First-principles data

Q: What does r²SCAN+rVV10 give for the reaction Ru(cymene)(chd) → Ru(cymene)* + chd* (Ru(cymene)(chd) = (1,3-cyclohexadiene)(p-cymene)ruthenium) at a full inhibitor layer of bis(dimethylamino)dimethylsilane (bound by SiMe2(NMe2)2 → SiC6H17N2* + ½ H2; 1.9 per nm²) on pristine Ru(0001) (A = 1.57 nm² per cell) (remark: not checked against measurements; the inhibitors move aside, over an unknown barrier; the top may be a constrained point on the way into the layer)?
A: The transition-state energy (relative to the separated reactants) is 3.65 eV and the shift of the transition-state energy by the inhibitor (inhibited less uninhibited surface, each at its best site) is 6.46 eV.

Q: What does HSE06-D3(BJ)//r²SCAN+rVV10 give for the reaction O-[C3H9Si]* + MoO2Cl2 → O-MoOCl2(O[C3H9Si])* at a full inhibitor layer of (dimethylamino)trimethylsilane (bound by SiMe3(NMe2) + H* → SiC3H9* + C2H7N; 2.5 per nm²), less one molecule per cell, on amorphous HfO2 with 6.7 OH per nm² (1.19 nm² cell) (remark: not checked against measurements; one patch of a glass that a learned potential made)?
A: The transition-state energy (relative to the separated reactants) is 0.50 eV, the activation barrier (from the adsorbed state) is 2.24 eV and the reaction energy (from the separated reactants to the adsorbed products) is -1.56 eV.